First-principles data

At the rev-vdW-DF2 level, solid-phase Mo(C$_{6}$H$_{6}$)(CO)$_{3}$ (molecular crystal, space group P21/m, 2 formula units per primitive cell) (remark: this method missed its lab check on differences between like compounds; this functional's sublimation energies depend on the pseudopotentials) shows a ΔE$_{sub}$ (static, no vibrations) of 108.4 kJ/mol, a molar enthalpy of sublimation at T = 298 K of 101.4 kJ/mol, a crystal dissociation energy into unrelaxed monomers of 112.2 kJ/mol and a monomer relaxation energy E(optimized) − E(crystal geometry) of -3.8 kJ/mol. According to optB88-vdW//rev-vdW-DF2, CHNH adsorbed on the Cu (111) facet (remark: the same calculation in rev-vdW-DF2 missed its lab check) has a formation energy referenced to gas-phase CH$_{4}$, NH$_{3}$ and H$_{2}$ of 2.30 eV. At the DFT (PBEsol) level, perovskite-structured CaZrO$_{3}$ ((110) film at -2% biaxial strain, space group Pnma, pseudocubic axes a ≤ b, single domain at 0 K and fixed strain) (remark: not checked against measurements) shows an out-of-plane dielectric constant between fields of ±1 MV/cm of 31.1, a P(1 MV/cm) − P(0) along the film normal of 2.66 μC/cm² and a stored energy density U (E = 1 MV/cm, out of plane) of 1.32 J/cm³. At the ωB97M-V//ωB97X-D3(BJ) level, gas-phase cleavage of the parent ion HfCl$_{4}$(OH$_{2}$)⁺ into the fragment ion HfCl$_{3}$(OH$_{2}$)⁺ and atomic Cl (remark: not checked against measurements) shows a 0 K dissociation energy of 1.03 eV. According to rev-vdW-DF2//r2SCAN+rVV10, the reaction Br(g) → Br(surface) on initially bare Si0.5Ge0.5(100), with buckled dimers (p(2×2)), after adsorbing 9.8 Br per nm² (1.23 nm² cell) (remark: r2SCAN+rVV10 missed its lab check on metals; a rebuilt layer, which a real surface needn't reach; one random arrangement of the alloy) has an average reaction energy from zero to this coverage of -2.80 eV. At the binary-encounter-Bethe (BEB) theory on Hartree-Fock orbitals with an ωB97M-V threshold level, gaseous Ni(CO)(PMe3) (name: carbonyl(trimethylphosphine)nickel) (remark: not checked against measurements; its ionization threshold is unsure; Hartree-Fock's electronic state may differ from DFT's) shows a rate coefficient for ionization by electron impact (Maxwell–Boltzmann distribution, k_BT_e = 2 eV) of 7.9e-16 m³/s, a rate coefficient for ionization by electron impact (Maxwell–Boltzmann distribution, k_BT_e = 3 eV) of 4.3e-15 m³/s, a rate coefficient for ionization by electron impact (Maxwell–Boltzmann distribution, k_BT_e = 5 eV) of 2.3e-14 m³/s and a rate coefficient for ionization by electron impact (Maxwell–Boltzmann distribution, k_BT_e = 10 eV) of 1.2e-13 m³/s. At the PBE0-D3(BJ)//ωB97X-D3(BJ) level, the gas-phase dissociation GeCl3(StBu) → GeCl2(StBu) + Cl (remark: not checked against measurements) shows a bond dissociation energy D_0 of 3.70 eV. According to PBEsol (partly with r2SCAN force constants) + T-matrix and Boltzmann transport, Be on In's site in ZnInGaO4 (R3m) (ordered model, charge -1, Be relaxed off the site, no free-carrier scattering, 1e20 defects/cm³, averaged over directions) (remark: the same calculation in r2SCAN missed its lab check on dopants that give free carriers; the defect's scattering is probably a little low; the real, disordered material conducts heat much less well) has a thermal conductivity (lattice part, 200 K) of 30.3 W m-1 K-1, a thermal conductivity (lattice part, 400 K) of 13.9 W m-1 K-1 and a thermal conductivity (lattice part, 600 K) of 9.03 W m-1 K-1. At the HSE06-D3(BJ)//r2SCAN+rVV10 level, the reaction [C4H9S]* + MoCl5 → Cl* + [C4H9S]MoCl4 at a full inhibitor layer of butanethiol (bound by BuSH → C4H9S* + H*; 0.8 per nm²) on bare amorphous HfO2 (1.19 nm² cell) (remark: not checked against measurements; one patch of a glass that a learned potential made) shows an E$_{TS}$ relative to the separated reactants of -1.63 eV, a surface reaction barrier starting from the adsorbed state of 1.31 eV, an adsorbed-product state energy with respect to the isolated reactants of -2.27 eV and a reaction energy between isolated reactants and isolated products of -0.76 eV. At the LAK + Boltzmann transport level, one carbon atom per cell adsorbed on MnP-type RhSi(010) (142 Å² surface cell) (remark: the same calculation in r2SCAN missed its lab check on pure metals) shows a 1 - p (0 for a specular surface) of 0.832, a direction-averaged (ρ − ρ$_{bulk}$)·d per surface of a thick film of 168.77 μΩ cm nm, a resistivity size-effect coefficient per surface, Δρ × t, thick-film limit, transport along [100] of 285.38 μΩ cm nm, a resistivity size-effect coefficient per surface, Δρ × t, thick-film limit, transport along [001] of 52.30 μΩ cm nm, a diffuse electron scattering cross section per defect of 19.0 Å² and a resistivity-thickness product increment from surface defects, per unit areal density (1 nm⁻²), referenced to the clean surface of 38.52 μΩ cm nm. At the harmonic transition-state theory on optB88-vdW//rev-vdW-DF2 level, the reaction RhCp(CO)2* + O* → Rh(cyclo[CCHCHCHCH])(CO)2* + OH* on Rh(111) (remark: the same calculation in rev-vdW-DF2 missed its lab check on barriers; a ligand is bound by another atom than usual) shows a log₁₀(k_−1/s⁻¹), reverse step, per site with θ = 1 for each reacting adsorbate, T = 300 °C of 1.3. According to transition-state theory on optB88-vdW//r2SCAN+rVV10, the reaction O-H* + Hf(NMe2)4 → O-Hf(NMe2)3* + HNMe2 (Hf(NMe2)4 = tetrakis(dimethylamido)hafnium) at a full inhibitor layer of CF3COOH (bound by CF3COOH + OH* → C2O2F3* + H2O; 3.4 per nm²) on amorphous SiO$_{2}$ with 4.1 OH/nm² (1.45 nm² cell, gas at 10 Pa) (remark: not checked against measurements; from a constrained structure, not a true saddle; one patch of a glass that a learned potential made; the slab has a lower form; with estimated vibrations) has a log10 of the net turnover frequency in s⁻¹ at 150 °C, neglecting competing reactions of -3.7, a log10 of the net turnover frequency in s⁻¹ at 250 °C, neglecting competing reactions of -4.0 and a log10 of the net turnover frequency in s⁻¹ at 350 °C, neglecting competing reactions of -4.2. According to r2SCAN+rVV10//rev-vdW-DF2, the reaction SiF2I* → SiFI* + F* on Ni/Si-terminated NiSi(111) (remark: the same calculation in rev-vdW-DF2 missed its lab check) has a transition-state energy relative to the adsorbed reactant of 0.86 eV. According to PBE0-D3(BJ)//ωB97X-D3(BJ), gaseous Si(SiH3)2 (name: bis(silyl)silicon) has a singlet–triplet electronic energy gap (E$_{T}$ − E$_{S}$) of 0.25 eV. According to r2SCAN+rVV10, polar o-Hf$_{0.5}$Zr$_{0.5}$O$_{2}$ with 6.25% of the cations replaced by Sc and 1.56% of the O sites left vacant as compensation ((001) film at -2% biaxial strain, one quasi-random Hf15Zr15Sc2O63 cell, single domain, axis 1 the long one and 3 along the polarization as counted from fluorite) has a clamped-ion elastic constant C33 of 454 GPa. According to PBEsol ΔSCF on r2SCAN+rVV10 geometries, a surface O atom (bonded to 3 Ru; 3.2 Å below the surface's top heavy atom; one of 6 alike) of clean RuO$_{2}$(110) has an O 1s core-level binding energy relative to E$_{F}$ (calibrated against one experimental peak) of 530.62 eV and an O 1s core-level shift with respect to the substrate line of 0.78 eV.